Calculated properties

Q: What does r²SCAN+rVV10 give for Sc2ClF5 (space group Pm, monoclinic)?
A: The energy of formation is -3.93 eV/atom.